DFT results

[PET-MAD-S 1.6 (machine-learned potential)] orthorhombic Li2Ga (space group Cmcm), uniaxial strain ∥ [010]: -2%: lowest optical phonon at the zone centre (negative if imaginary) = 69.14 cm⁻¹
[DFT-PBEsol] orthorhombic TiPtAu2 (space group Cmcm): lowest optical phonon at the zone centre (negative if imaginary) = 41.77 cm⁻¹, electron-phonon coupling constant λ = 0.337, electrons' mean free path at 300 K = 5.019 nm